{"formula": "filled skutterudite Co4Sb12Sn", "xc": "DFT-r2SCAN", "current spin polarization (I_maj − I_min)/(I_maj + I_min) [%]": 0.00, "minimum directional plasma frequency [eV]": 2.88, "highest Drude plasma frequency along any direction [eV]": 2.88, "ρλ [10⁻¹⁶ Ω m²]": 28.2, "ρλ along the best axis [10⁻¹⁶ Ω m²]": 28.2, "ρλ figure of merit along the least favorable axis [10⁻¹⁶ Ω m²]": 28.2}
{"formula": "MgPd6Cu2", "sg": "P42/mnm", "xc": "DFT-r2SCAN", "current spin polarization (I_maj − I_min)/(I_maj + I_min) [%]": 0.00, "minimum directional plasma frequency [eV]": 4.44, "highest Drude plasma frequency along any direction [eV]": 4.57, "ρλ [10⁻¹⁶ Ω m²]": 12.0, "ρλ along the best axis [10⁻¹⁶ Ω m²]": 10.5, "ρλ figure of merit along the least favorable axis [10⁻¹⁶ Ω m²]": 12.9}
{"formula": "Ba4O3", "sg": "Pm-3m", "xc": "DFT-r2SCAN", "current spin polarization (I_maj − I_min)/(I_maj + I_min) [%]": 0.00, "minimum directional plasma frequency [eV]": 2.84, "highest Drude plasma frequency along any direction [eV]": 2.84, "ρλ [10⁻¹⁶ Ω m²]": 30.6, "ρλ along the best axis [10⁻¹⁶ Ω m²]": 30.6, "ρλ figure of merit along the least favorable axis [10⁻¹⁶ Ω m²]": 30.6}
{"formula": "CaSi3Sr4", "sg": "I4/mcm", "xc": "DFT-r2SCAN", "current spin polarization (I_maj − I_min)/(I_maj + I_min) [%]": 0.00, "minimum directional plasma frequency [eV]": 0.43, "highest Drude plasma frequency along any direction [eV]": 0.50, "ρλ [10⁻¹⁶ Ω m²]": 532.2, "ρλ along the best axis [10⁻¹⁶ Ω m²]": 474.6, "ρλ figure of merit along the least favorable axis [10⁻¹⁶ Ω m²]": 702.4}
{"formula": "AlB2-type B2Hf", "sg": "P6/mmm", "xc": "r2SCAN+rVV10", "current spin polarization (I_maj − I_min)/(I_maj + I_min) [%]": 0.00, "rms Fermi velocity [10⁵ m/s]": 9.83, "minimum directional plasma frequency [eV]": 4.71, "ρλ [10⁻¹⁶ Ω m²]": 22.5, "ρλ along the best axis [10⁻¹⁶ Ω m²]": 22.3, "ρλ figure of merit along the least favorable axis [10⁻¹⁶ Ω m²]": 22.9}
{"formula": "PRhSr", "sg": "P213", "xc": "DFT-r2SCAN", "current spin polarization (I_maj − I_min)/(I_maj + I_min) [%]": 0.00, "minimum directional plasma frequency [eV]": 2.43, "highest Drude plasma frequency along any direction [eV]": 2.43, "ρλ [10⁻¹⁶ Ω m²]": 39.4, "ρλ along the best axis [10⁻¹⁶ Ω m²]": 39.4, "ρλ figure of merit along the least favorable axis [10⁻¹⁶ Ω m²]": 39.4}
{"formula": "Pt6ScZr", "sg": "P4/mmm", "xc": "DFT-r2SCAN", "current spin polarization (I_maj − I_min)/(I_maj + I_min) [%]": 0.00, "minimum directional plasma frequency [eV]": 3.28, "highest Drude plasma frequency along any direction [eV]": 3.59, "ρλ [10⁻¹⁶ Ω m²]": 19.4, "ρλ along the best axis [10⁻¹⁶ Ω m²]": 18.4, "ρλ figure of merit along the least favorable axis [10⁻¹⁶ Ω m²]": 21.5}
{"formula": "Al2Bi6Ca5", "sg": "Pbam", "xc": "r2SCAN+rVV10", "current spin polarization (I_maj − I_min)/(I_maj + I_min) [%]": 0.00, "rms Fermi velocity [10⁵ m/s]": 4.37, "minimum directional plasma frequency [eV]": 0.92, "ρλ [10⁻¹⁶ Ω m²]": 76.9, "ρλ along the best axis [10⁻¹⁶ Ω m²]": 57.0, "ρλ figure of merit along the least favorable axis [10⁻¹⁶ Ω m²]": 216.3}
{"formula": "CaHf3N4", "sg": "P63/mmc", "xc": "DFT-r2SCAN", "current spin polarization (I_maj − I_min)/(I_maj + I_min) [%]": 0.00, "minimum directional plasma frequency [eV]": 3.77, "highest Drude plasma frequency along any direction [eV]": 5.02, "ρλ [10⁻¹⁶ Ω m²]": 16.7, "ρλ along the best axis [10⁻¹⁶ Ω m²]": 14.3, "ρλ figure of merit along the least favorable axis [10⁻¹⁶ Ω m²]": 25.5}
{"formula": "AsGe2Ta5", "sg": "I4/mcm", "xc": "r2SCAN+rVV10", "current spin polarization (I_maj − I_min)/(I_maj + I_min) [%]": 0.00, "rms Fermi velocity [10⁵ m/s]": 5.71, "minimum directional plasma frequency [eV]": 4.80, "ρλ [10⁻¹⁶ Ω m²]": 12.6, "ρλ along the best axis [10⁻¹⁶ Ω m²]": 12.4, "ρλ figure of merit along the least favorable axis [10⁻¹⁶ Ω m²]": 13.0}
{"formula": "Cu2GeSe4", "sg": "I-42m", "xc": "r2SCAN+rVV10", "current spin polarization (I_maj − I_min)/(I_maj + I_min) [%]": 0.00, "rms Fermi velocity [10⁵ m/s]": 3.46, "minimum directional plasma frequency [eV]": 3.34, "ρλ [10⁻¹⁶ Ω m²]": 16.1, "ρλ along the best axis [10⁻¹⁶ Ω m²]": 15.4, "ρλ figure of merit along the least favorable axis [10⁻¹⁶ Ω m²]": 17.6}
{"formula": "RuTi3", "sg": "Fm-3m", "xc": "DFT-r2SCAN", "current spin polarization (I_maj − I_min)/(I_maj + I_min) [%]": 15, "minimum directional plasma frequency [eV]": 5.07, "highest Drude plasma frequency along any direction [eV]": 5.07, "ρλ [10⁻¹⁶ Ω m²]": 10.2, "ρλ along the best axis [10⁻¹⁶ Ω m²]": 10.2, "ρλ figure of merit along the least favorable axis [10⁻¹⁶ Ω m²]": 10.2}